Computed values

Crystal; Symmetry; System; Theory; Result
TiCu2Al4; R3m; -; EAM (force field); incompressibility 80 GPa
F6HfMn; No. 148; (10-10) facet, 6.7 Å film; HISS; largest local magnetic moment (spin contribution) 4.486 μ_B
AuRbTe2Zn; No. 67; -; hybrid DFT (HSE06); V/N 34.4 Å^3/atom
CrHO2; No. 9; -; DFT (LDA); largest local magnetic moment (spin contribution) 2.657 μ_B